DFT results

compound, method, result
"silicon atom jump along the Si³⁺–O–Si⁴⁺ linkage at a -0.1% strained SiO₂/Si(110) interface (model A, crossing no. 1, Si–O–Si bond angle of 125°)", "HSE06 (VASP, on relaxed structures)", formation energy referenced to the atom in crystalline Si 3.40 eV; energy difference for the hop (final minus initial) 0.0722 eV; E_mig 0.101 eV
"elementary phosphorus jump along O–Si⁴⁺–O in the amorphous SiO₂ network (model A, around site 134, intertetrahedral Si–O–Si angles 171° and 138°)", "r2SCAN (CP2K, on a learned potential's structure)", formation energy referenced to the atom in crystalline Si 3.26 eV; energy difference for the hop (final minus initial) -0.701 eV
"Ge hopping along Si¹⁺-O-Si⁴⁺ at a Si(110)/SiO2 interface, model A (across 28: Si-O-Si 150°)", PET-MAD (a learned potential), formation energy referenced to the atom in crystalline Si 2.24 eV; energy difference for the hop (final minus initial) 1.08 eV